Calculated properties

With transition-state theory on rev-vdW-DF2//r²SCAN+rVV10, we obtain for the reaction RuO4 → RuO3* + O* at a full inhibitor layer of 1-octanethiol (bound by OctSH → C8H17S* + ½ H2; 5.6 per nm²), less one molecule per cell, on bare TiN(100) (1.78 nm² cell, gas at 10 Pa) (remark: not checked against measurements; from a constrained structure, not a true saddle; the product can fall back, so it assumes a further step that takes 1 s; the reference layer relaxed to a lower form; with estimated vibrations) a log10 of the site-normalized net reaction rate in s⁻¹ at 150 °C, with competing channels neglected of -8.2, a log10 of the site-normalized net reaction rate in s⁻¹ at 250 °C, with competing channels neglected of -6.5 and a log10 of the site-normalized net reaction rate in s⁻¹ at 350 °C, with competing channels neglected of -5.3. With transition-state theory on r²SCAN+rVV10, we obtain for the reaction Ru(tmm)(CO)3 → Ru(tmm)(CO)2* + CO (Ru(tmm)(CO)3 = tricarbonyl(trimethylenemethane)ruthenium) at a full inhibitor layer of (dimethylamino)trimethylsilane (bound by SiMe3(NMe2) + H* → SiC3H9* + C2H7N; 2.5 per nm²), less one molecule per cell, on (101) face of α-cristobalite (SiO2) bearing 4.9 single silanol groups per square nanometer (A = 1.63 nm², P = 10 Pa) (remark: not checked against measurements; with estimated vibrations) a log10 of the site-normalized net reaction rate in s⁻¹ at 150 °C, with competing channels neglected of -14.4, a log10 of the site-normalized net reaction rate in s⁻¹ at 250 °C, with competing channels neglected of -11.6 and a log10 of the site-normalized net reaction rate in s⁻¹ at 350 °C, with competing channels neglected of -9.7. Calculations on the reaction HfCl4 → HfCl3* + Cl* at a full inhibitor layer of FC6H4NH2 (bound by FC6H4NH2 → C6H5NF* + ½ H2; 5.4 per nm²), less one molecule per cell, on bare Cu(111) (1.48 nm² cell, gas at 10 Pa) with transition-state theory on rev-vdW-DF2//r²SCAN+rVV10 (remark: not checked against measurements; the inhibitors move aside, over an unknown barrier; the product can fall back, so it assumes a further step that takes 1 s; the top may be a constrained point on the way into the layer; with estimated vibrations) yield a log10 of the site-normalized net reaction rate in s⁻¹ at 150 °C, with competing channels neglected of -19.8, a log10 of the site-normalized net reaction rate in s⁻¹ at 250 °C, with competing channels neglected of -18.3 and a log10 of the site-normalized net reaction rate in s⁻¹ at 350 °C, with competing channels neglected of -17.3. With transition-state theory on rev-vdW-DF2//r²SCAN+rVV10, we obtain for the reaction [C8H17O3P]H* + Hf(NMe2)4 → [C8H17O3P]Hf(NMe2)3* + HNMe2 (Hf(NMe2)4 = tetrakis(dimethylamido)hafnium) at a full inhibitor layer of octylphosphonic acid (bound by OctPO3H2 → PC8H18O3* + ½ H2; 5.4 per nm²), less one molecule per cell, on clean W(110) (A = 1.48 nm², P = 10 Pa) (remark: not checked against measurements; from a constrained structure, not a true saddle; the final products' energy is unknown; the reference layer relaxed to a lower form; with estimated vibrations) a log10 of the site-normalized net reaction rate in s⁻¹ at 150 °C, with competing channels neglected of -73.2, a log10 of the site-normalized net reaction rate in s⁻¹ at 250 °C, with competing channels neglected of -60.5 and a log10 of the site-normalized net reaction rate in s⁻¹ at 350 °C, with competing channels neglected of -51.8. With transition-state theory on optB88-vdW//r²SCAN+rVV10, we obtain for the reaction [C2H3O2]* + HfI4 → I* + [C2H3O2]HfI3* at a full inhibitor layer of acetic acid (bound by AcOH → C2H3O2* + ½ H2; 7.6 per nm²), less one molecule per cell, on bare Ru(0001) (1.57 nm² cell, gas at 10 Pa) (remark: not checked against measurements; a higher saddle may lie on the way; from a constrained structure, not a true saddle; the top may be a constrained point on the way into the layer; with estimated vibrations) a log10 of the site-normalized net reaction rate in s⁻¹ at 350 °C, with competing channels neglected of -2.6. With transition-state theory on HSE06-D3(BJ)//r²SCAN+rVV10, we obtain for the reaction Ru(C5H5)* + H2 → RuH(C5H5)* + H* (with that H on an atom that held the fragment) on amorphous Al2O3 with 7.2 OH/nm² after ruthenocene reacts as O-H* + RuCp2 → O-Ru(C5H5)* + CpH (A = 1.11 nm², P = 10 Pa) (remark: not checked against measurements; a bond of the adsorbed molecule is much longer than in the gas; one patch of a glass that a learned potential made; the product can fall back, so it assumes a further step that takes 1 s; the slab has a lower form) a log10 of the site-normalized net reaction rate in s⁻¹ at 150 °C, with competing channels neglected of -12.9, a log10 of the site-normalized net reaction rate in s⁻¹ at 250 °C, with competing channels neglected of -12.5, a log10 of the site-normalized net reaction rate in s⁻¹ at 350 °C, with competing channels neglected of -12.2 and a log10 of the site-normalized net reaction rate in s⁻¹ at 450 °C, with competing channels neglected of -12.0. Calculations on the reaction O-H* + Hf(NMe2)4 → O-Hf(NMe2)3* + HNMe2 (Hf(NMe2)4 = tetrakis(dimethylamido)hafnium) at a full inhibitor layer of 1-octanethiol (bound by OctSH + OH* → C8H17S* + H2O; 4.2 per nm²), less one molecule per cell, on amorphous HfO2 surface bearing 6.7 OH groups per nm² (A = 1.19 nm², P = 10 Pa) with transition-state theory on rev-vdW-DF2//r²SCAN+rVV10 (remark: not checked against measurements; a surface atom is drawn up, over an unknown barrier; an unconfirmed saddle; one patch of a glass that a learned potential made; the separated products may be too high; with estimated vibrations) yield a log10 of the site-normalized net reaction rate in s⁻¹ at 150 °C, with competing channels neglected of -19.0, a log10 of the site-normalized net reaction rate in s⁻¹ at 250 °C, with competing channels neglected of -16.4 and a log10 of the site-normalized net reaction rate in s⁻¹ at 350 °C, with competing channels neglected of -14.6. Calculations on the reaction CCTBA → Co2(CO)5(C6H10)* + CO (CCTBA = dicobalt hexacarbonyl tert-butylacetylene) on amorphous Si3N4 with 4.3 NH2 and 4.3 NH per nm² (1.16 nm² cell, gas at 10 Pa) with transition-state theory on HSE06-D3(BJ)//r²SCAN+rVV10 (remark: r2SCAN+rVV10 missed its lab check on sticking probabilities; a lower, reacted state exists; its edge-sharing tetrahedra may be unusually reactive; its electronic state is in doubt; one patch of a glass that a learned potential made; the adsorbed and transition states count from slightly different forms of the surface; the reference surface relaxed to a lower form; the slab has a lower form) yield a log10 of the site-normalized net reaction rate in s⁻¹ at 150 °C, with competing channels neglected of -4.3, a log10 of the site-normalized net reaction rate in s⁻¹ at 250 °C, with competing channels neglected of -3.6, a log10 of the site-normalized net reaction rate in s⁻¹ at 350 °C, with competing channels neglected of -3.0 and a log10 of the site-normalized net reaction rate in s⁻¹ at 450 °C, with competing channels neglected of -2.6. With transition-state theory on optB88-vdW//r²SCAN+rVV10, we obtain for the reaction Si-H* + RuCp2 → Si-Ru(C5H5)* + CpH (RuCp2 = bis(cyclopentadienyl)ruthenium) on H-passivated Si(110) with a single H bonded to every outermost Si atom (A = 1.25 nm², P = 10 Pa) (remark: r2SCAN+rVV10 missed its lab check on sticking probabilities; other bonds change too) a log10 of the site-normalized net reaction rate in s⁻¹ at 150 °C, with competing channels neglected of -19.3, a log10 of the site-normalized net reaction rate in s⁻¹ at 250 °C, with competing channels neglected of -15.4, a log10 of the site-normalized net reaction rate in s⁻¹ at 350 °C, with competing channels neglected of -12.8 and a log10 of the site-normalized net reaction rate in s⁻¹ at 450 °C, with competing channels neglected of -10.8.